sapphire (alumina), point defect C_O by DD-RSH-CAM => C–O nearest-neighbour bond length for charge +6 1.14 angstrom, off-center distance of the C dopant, charge state +6 2.13 angstrom, C–O nearest-neighbour bond length for charge +5 1.23 angstrom, off-center distance of the C dopant, charge state +5 1.71 angstrom